Calculated properties

When SnPbGe2 [R3m] is calculated with PET-OMAD-S (machine-learned potential) (remark: without LO-TO splitting), the ω_max(Γ) is 213 cm-1.
When tetragonal Cr3MnGaSn [P4mm, no. 99] is calculated with PBE, the near-Fermi-level density of states (DOS, window half-width ≈ 0.2 eV) is 0.891 states/eV per atom.
When W2V2Se3Te5 [P3m1] (no spin) is calculated with LAK (remark: doubtful), the near-Fermi-level density of states (DOS, window half-width ≈ 0.4 eV) is 0.467 states/eV per atom.
When orthorhombic Sn3GeO8 [Immm, no. 71] is calculated with PBEsol, the V/N is 11.5 Å³ per atom.